## VSSe, sheet, using the MoSSe cell parameters
PBE results
remark: doubtful
ionization potential: 5.81 eV

## Ag6STeCl2 (C2)
PBE results
volume: 24.6 Å³/atom

## ordered W$_{0.25}$Mo$_{0.75}$S$_2$ (Pmm2)
PBE+D3(BJ) results
remark: doubtful
electron band mass: 0.70 m₀

## LaScNb$_2$O$_8$ (I-4), +1.5% strain applied along the [001] axis
mBJ results
calculated band gap E$_g$: 4.23 eV

## Hf$_3$Nb$_3$SnSb (R3)
PBEsol results
formation energy: -0.26 eV atom⁻¹

## HfZrNb$_2$Se$_8$ (P2/m)
PBE results
volume: 22.0 Å³/atom

## Zn$_2$SnGeN$_4$ (Pc), -0.5% equibiaxial strain in (010)
PBE+D3 results
electron band mass: 0.11 m₀

## CoNi$_2$O$_3$ (P-3m1)
PBE results
remark: doubtful
DOS within ~0.2 eV of E$_F$: 0.752 states/eV per atom
spin polarisation of the electronic states near the Fermi level: -34.44 %